The reaction O-H* + HfCpCl3 → O-Hf(C5H5)Cl2* + HCl (HfCpCl3 = trichloro(cyclopentadienyl)hafnium) on a-SiO$_2$ with a surface OH coverage of 4.1 per nm² (supercell area 1.45 nm², p$_{gas}$ = 10 Pa) was studied in transition-state theory on ωB97M-V//r2SCAN+rVV10 (remark: not checked against measurements; one patch of a glass that a learned potential made; the slab has a lower form), where its Arrhenius desorption energy E$_{des}$ of the gaseous product, T = 250 °C equals 0.25 eV and its log10 of the desorption rate constant of the gaseous product in s⁻¹ at 250 °C equals 12.0.